Calculated properties

Within r²SCAN, Ga2TaSbO8 in Cmmm is found to have a directional harmonic mean hole mass ⟨1/mh*⟩⁻¹ of 1.591 m_0.
CdInGaGeN4 in I-4 was studied in PBEsol, where its directional harmonic mean hole mass ⟨1/mh*⟩⁻¹ equals 0.205 m_0.
Within vdW-DF, ordered Mg0.8Hg0.2S in R-3m, rhombohedral is found to have a directional harmonic mean hole mass ⟨1/mh*⟩⁻¹ of 0.683 m_0.
Within r²SCAN+D3(BJ), o-SiP is found to have a directional harmonic mean hole mass ⟨1/mh*⟩⁻¹ of 0.785 m_0.
Bi2LaGaO6 in R3 was studied in r²SCAN (remark: doubtful), where its directional harmonic mean hole mass ⟨1/mh*⟩⁻¹ equals 2.643 m_0.
Within HISS, Cs2K3AuO2Te in P-4m2 (remark: doubtful) is found to have a directional harmonic mean hole mass ⟨1/mh*⟩⁻¹ of 1.782 m_0.
AgGaS2 (silver gallium sulfide) in P3m1, trigonal (-1.5% strain applied along the [11-20] axis) was studied in PBEsol (remark: doubtful), where its directional harmonic mean hole mass ⟨1/mh*⟩⁻¹ equals 0.540 m_0.
Within rVV10, C12H28NiP2Se4 in P21/c (at 3 GPa) (remark: doubtful) is found to have a directional harmonic mean hole mass ⟨1/mh*⟩⁻¹ of 8.490 m_0.
MnTiCl6 (manganese titanium chloride) in R-3, rhombohedral was studied in r²SCAN (remark: doubtful), where its directional harmonic mean hole mass ⟨1/mh*⟩⁻¹ equals 1.051 m_0.
Rb3VSeTe3 in R3m was studied in rSCAN, where its directional harmonic mean hole mass ⟨1/mh*⟩⁻¹ equals 0.826 m_0.
Within r²SCAN, Ag5Se2Cl in C2/m, monoclinic (biaxially strained by +0.8% in the (001) plane) is found to have a directional harmonic mean hole mass ⟨1/mh*⟩⁻¹ of 0.728 m_0, a strain energy Es of 0.658 meV atom⁻¹ and a mean biaxial stress (tension positive) of 0.639 GPa.
MgZn4S4Te in I-4m2, tetragonal was studied in r²SCAN, where its directional harmonic mean hole mass ⟨1/mh*⟩⁻¹ equals 0.490 m_0.
YAuOS in Cmme, orthorhombic (ε_biax = +2% in the (001) plane, all other strains zero) was studied in GLLB-SC, where its directional harmonic mean hole mass ⟨1/mh*⟩⁻¹ equals 0.427 m_0.
C8H6N2O2S4 in P-1, triclinic was studied in r²SCAN+D3(BJ), where its directional harmonic mean hole mass ⟨1/mh*⟩⁻¹ equals 0.813 m_0.
α-BiFeO3 was studied in r²SCAN (remark: doubtful), where its directional harmonic mean hole mass ⟨1/mh*⟩⁻¹ equals 1.426 m_0.
Na2PtF6 in P-3m1 was studied in SCAN, where its directional harmonic mean hole mass ⟨1/mh*⟩⁻¹ equals 3.214 m_0.